Simulation summary

Calculations on the InAlN$_{2}$(110) surface (I$\bar{4}$2d, tetragonal) (8.4 Å thick) with PBE0@PBE yield a theoretical smallest direct gap of 2.691 eV. Measurements on Al0.5In0.5N (alloy, wurtzite, P63mc) find an optical gap of 2.56 eV (film, sputtered on sapphire, degenerate n-type 10^20-10^21 cm-3, Burstein-Moss shifted). With r²SCAN+D3(BJ), we obtain for the (111) face of gold (Au) (7.1 Å thick) an average DOS within approximately ±0.2 eV of the Fermi level of 0.294 states/eV per atom. With DFT-LDA, we obtain for a neutral native Mo interstitial in 3R-molybdenum(IV) selenide (36-atom host supercell, Se-rich regime) (remark: doubtful: it includes the strain energy of another functional's geometry) a ΔE$_{f}$ of 5.33 eV. With PW91, we obtain for the La$_{2}$Ni$_{2}$Ga$_{3}$Al(100) surface (Cmmm, orthorhombic) (10.6 Å thick) a work function φ of 3.53 eV. With DFT-LDA, we obtain for a two-dimensional crystal of TiRhCl$_{6}$ (C2, monoclinic) (1-layer) a net spin moment of 0.12 μB per atom. With GGA-PBEsol, we obtain for the Hg$_{5}$SeTe$_{4}$(010) surface (Cm, monoclinic) (9.1 Å thick) a valence band maximum below the vacuum level of 4.98 eV. Calculations on SnSi$_{3}$C$_{2}$Ge$_{2}$ (P3m1, trigonal) with PET-OMat-S (machine-learned potential) yield a G$_{VRH}$ of 36.51 GPa, an E$_{VRH}$ of 96.88 GPa, an elastic tensor component C$_{11}$ of 154.0 GPa, an elastic tensor component C$_{12}$ of 56.02 GPa, an elastic tensor component C$_{13}$ of 53.92 GPa and an elastic tensor component C$_{33}$ of 209.9 GPa. Calculations on a neutral S antisite on the Te site (next to 3 Sb) in a sheet of GeSb$_{2}$S$_{2}$Te$_{2}$ (28 atoms/cell) with PBE+D3(BJ) (remark: doubtful) yield a valence band maximum below the vacuum level of 5.23 eV.